According to HSE, monoclinic TlSr2YCl8 in P2/m has a theoretical minimum vertical gap between the valence and conduction bands of 5.14 eV, a theoretical SOC-corrected band gap of 4.98 eV and a theoretical min. direct gap (incl. SOC) of 4.98 eV.

According to HSE, tetragonal Ag2CoCl4 in I-42m has a theoretical minimum vertical gap between the valence and conduction bands of 3.73 eV.

At the HSE level, rhombohedral NaAgPb2Br6 in R3 shows a theoretical minimum vertical gap between the valence and conduction bands of 3.93 eV, a theoretical SOC-corrected band gap of 2.82 eV and a theoretical min. direct gap (incl. SOC) of 2.84 eV.

At the r²SCAN level, cubic BaSrBiSbO6 in F-43m shows a theoretical minimum vertical gap between the valence and conduction bands of 3.45 eV and a theoretical SOC-corrected band gap of 1.97 eV.

At the HSE level, triclinic SrBi6V4O20 in P-1 shows a theoretical minimum vertical gap between the valence and conduction bands of 4.14 eV, a theoretical SOC-corrected band gap of 3.80 eV and a theoretical min. direct gap (incl. SOC) of 3.84 eV.

At the HSE level, trigonal Ba5Ga6H2 in P-3c1 shows a theoretical minimum vertical gap between the valence and conduction bands of 0.96 eV and a theoretical SOC-corrected band gap of 0.78 eV.

According to r²SCAN, tetragonal AlRhNpO6 in P42nm has a theoretical minimum vertical gap between the valence and conduction bands of 0.94 eV and a theoretical SOC-corrected band gap of 0.97 eV.

At the HSE level, orthorhombic LaTeCl in Pnma shows a theoretical minimum vertical gap between the valence and conduction bands of 1.54 eV, a theoretical SOC-corrected band gap of 1.33 eV and a theoretical min. direct gap (incl. SOC) of 1.33 eV.

At the r²SCAN+rVV10 level, monoclinic C20H12Cl2HgN2 in P2/c shows a theoretical minimum vertical gap between the valence and conduction bands of 2.28 eV and a theoretical SOC-corrected band gap of 2.25 eV.

According to HSE, rhombohedral Na2AgYCl6 in R3 has a theoretical minimum vertical gap between the valence and conduction bands of 5.42 eV and a theoretical SOC-corrected band gap of 5.26 eV.

At the HSE level, cubic K2PtBr6 in Fm-3m shows a theoretical minimum vertical gap between the valence and conduction bands of 2.01 eV, a theoretical SOC-corrected band gap of 1.94 eV and a theoretical min. direct gap (incl. SOC) of 2.04 eV.

At the HSE level, triclinic C7H6S5 in P-1 shows a theoretical minimum vertical gap between the valence and conduction bands of 2.23 eV and a theoretical SOC-corrected band gap of 2.10 eV.

At the r²SCAN+rVV10 level, triclinic C18H14F2N2Si in P-1 shows a theoretical minimum vertical gap between the valence and conduction bands of 2.30 eV.

According to HSE, monoclinic LiMgBeH5 in C2/c has a theoretical minimum vertical gap between the valence and conduction bands of 5.53 eV and a theoretical SOC-corrected band gap of 4.92 eV.

According to HSE, monoclinic NaGd2WO6 in C2/m has a theoretical minimum vertical gap between the valence and conduction bands of 1.99 eV.

According to HSE, elpasolite K2LiScF6 has a theoretical minimum vertical gap between the valence and conduction bands of 9.48 eV and a theoretical SOC-corrected band gap of 9.46 eV.